Computed values

PBEsol predicts that intermetallic Ni2AuGa [P4/mmm, No. 123] has a DOS within ~0.4 eV of E_F of 0.680 states/eV per atom.
N12 gives intermetallic Ti2NbZn [P4/mmm, No. 123] a DOS within ~0.4 eV of E_F of 1.094 states/eV per atom.